Calculated properties

When a neutral Sn vacancy in CaSnN2 [R-3m] (28-atom cell, from the pure elements) is calculated with GGA-PBEsol, the formation energy is 7.4 eV. When a neutral vacant copper site in Au₅CuMn [P4/mmm, tetragonal] (vs. pure elements, 28 atoms/cell) is calculated with MACE-MPA-0 (machine-learned potential), the formation energy is 0.5 eV. When a neutral Zr-on-Mg antisite in MgZr3N [Cmcm] (30-atom cell, from the pure elements) is calculated with HSE06 (remark: doubtful: it includes the strain energy of another functional's geometry), the formation energy is 0.3 eV. When a neutral vacant indium site (next to 1 Ga and 3 Te) in GaInSeTe [R3m, rhombohedral] (vs. pure elements, 32 atoms/cell) is calculated with rev-vdW-DF2, the formation energy is 2.0 eV. When neutral antisite sulfur on the arsenic sublattice in keutschite (AgAsCu₂S₄) (vs. pure elements, 40 atoms/cell) is calculated with r2SCAN+D4, the formation energy is 2.2 eV. We ran GGA-PBEsol on a neutral In vacancy (8-fold site) in Ca3Zn8In3 [C2/m] (28-atom cell, from the pure elements) and found that its formation energy is 1.4 eV. We ran HSE06+D3(BJ) on a neutral Te-on-Se antisite (site 3 of 3) in Hf2Se3Te [P2/m] (24-atom cell, from the pure elements) (remark: doubtful: it includes the strain energy of another functional's geometry) and found that its formation energy is 0.8 eV. We ran r²SCAN on a neutral vacant zirconium site (site 2 of 2) in N₄RuTiZr₂ [P2₁/m, monoclinic] (vs. pure elements, 32 atoms/cell) and found that its formation energy is 3.4 eV. We ran optB86b-vdW on a neutral Te vacancy (site 3 of 4) in Sb4SSeTe4 [R3m] (40-atom cell, from the pure elements) (remark: doubtful: it includes the strain energy of another functional's geometry) and found that its formation energy is 1.7 eV. We ran SOGGA11 on neutral antisite palladium on the platinum sublattice in La₄Pd₃Pt [Pmm2, orthorhombic] (vs. pure elements, 32 atoms/cell) (remark: doubtful: it includes the strain energy of another functional's geometry) and found that its formation energy is 0.7 eV. We ran TM on a neutral Sb-on-In antisite (site 1 of 5) in In5Al2P4Sb3 [Cm] (42-atom cell, from the pure elements) (remark: doubtful: it includes the strain energy of another functional's geometry) and found that its formation energy is 1.3 eV. When a neutral native rhodium interstitial in BCRhY [P4/nmm, tetragonal] (vs. pure elements, 32 atoms/cell) is calculated with PET-OMAD-S (machine-learned potential), the formation energy is 2.7 eV. When a neutral vacant cobalt site (site 1 of 2) in BiCo₂MgO₆ [R3, rhombohedral] (vs. pure elements, 40 atoms/cell) is calculated with r²SCAN, the formation energy is 3.1 eV. We ran r²SCAN on neutral antisite nickel on the copper sublattice in CuHfInNi [P-3m1, trigonal] (vs. pure elements, 32 atoms/cell) and found that its formation energy is -0.4 eV. When neutral antisite platinum on the iron sublattice (next to 4 Co and 10 Fe) in Co₂Fe₉Pt [P4/mmm, tetragonal] (vs. pure elements, 24 atoms/cell) is calculated with optB88-vdW (remark: doubtful: it includes the strain energy of another functional's geometry), the formation energy is 0.1 eV. When a neutral vacant zinc site (next to 1 Se and 3 Te) in CdSe₂TeZn₂ [P3m1, trigonal] (vs. pure elements, 24 atoms/cell) is calculated with GGA-PBEsol (remark: doubtful), the formation energy is 2.3 eV. We ran r2SCAN+SOC on neutral antisite germanium on the scandium sublattice in Ge₂La₂NSc₂ [I4/mmm, tetragonal] (vs. pure elements, 35 atoms/cell) (remark: doubtful: it includes the strain energy of another functional's geometry) and found that its formation energy is 3.4 eV. When a neutral Cu vacancy in CsCu4S3 [P4/mmm] (32-atom cell, from the pure elements) is calculated with r²SCAN, the formation energy is 0.4 eV. We ran MS-B86bl on a neutral carbon interstitial defect in Mg₈Pt₆Sc [R-3, rhombohedral] (vs. pure elements, 30 atoms/cell) (remark: doubtful: it includes the strain energy of another functional's geometry) and found that its formation energy is 2.7 eV. We ran r2SCAN+SOC on neutral antisite rhodium on the zirconium sublattice in Al₅RhZr [P4/mmm, tetragonal] (vs. pure elements, 28 atoms/cell) and found that its formation energy is 1.1 eV. When a neutral Sr vacancy (4-fold site) in Sr5Pd2Ag [Fmmm] (32-atom cell, from the pure elements) is calculated with SevenNet-0 (machine-learned potential), the formation energy is 0.3 eV. We ran HSE06 on a neutral vacant barium site in Ba₃O₄Zn [R-3c, rhombohedral] (vs. pure elements, 32 atoms/cell) (remark: doubtful: it includes the strain energy of another functional's geometry) and found that its formation energy is 7.2 eV. We ran PET-OMat-S (machine-learned potential) on a neutral vacant gallium site (site 1 of 4) in As₂Ga₃Sb [R3, rhombohedral] (vs. pure elements, 24 atoms/cell) and found that its formation energy is 2.2 eV. When a neutral vacant oxygen site in a sheet of F₂O₆P₂Zr (vs. pure elements, 33 atoms/cell) is calculated with HSE06, the formation energy is 4.6 eV. When a neutral P interstitial in Al7P2As5 [I-4m2] (70-atom cell, from the pure elements) is calculated with r²SCAN, the formation energy is 3.1 eV. We ran GGA-PBEsol on neutral antisite antimony on the aluminum sublattice (site 2 of 3) in Al₅GaSb₆ [R3, rhombohedral] (vs. pure elements, 48 atoms/cell) and found that its formation energy is 1.6 eV. We ran r²SCAN on a neutral vacant copper site in Au₃CuLa₂ [Pmm2, orthorhombic] (vs. pure elements, 24 atoms/cell) and found that its formation energy is 0.5 eV. We ran HSE06 on a neutral vacant selenium site (site 1 of 3) in Mo₃Se₃Te₅V [P3m1, trigonal] (vs. pure elements, 36 atoms/cell) (remark: doubtful: it includes the strain energy of another functional's geometry) and found that its formation energy is 0.0 eV. We ran r2SCAN+rVV10 on a neutral vacant aluminum site (site 2 of 2) in Al₄Co₅Mn [P4/mmm, tetragonal] (vs. pure elements, 40 atoms/cell) (remark: doubtful: it includes the strain energy of another functional's geometry) and found that its formation energy is 4.2 eV. We ran r2SCAN+D3(BJ) on a neutral native magnesium interstitial in Cd₃Mg₃S₄Te₂ [Cm, monoclinic] (vs. pure elements, 36 atoms/cell) (remark: doubtful: it includes the strain energy of another functional's geometry) and found that its formation energy is 1.0 eV. We ran PET-OMat-S (machine-learned potential) on a neutral vacant hafnium site in Al₅CoHf [P4/mmm, tetragonal] (vs. pure elements, 28 atoms/cell) and found that its formation energy is 1.8 eV. When a neutral vacant copper site (site 4 of 5) in AgCu₅Ni [I4mm, tetragonal] (vs. pure elements, 35 atoms/cell) is calculated with r2SCAN+SOC (remark: doubtful: it includes the strain energy of another functional's geometry), the formation energy is 0.9 eV.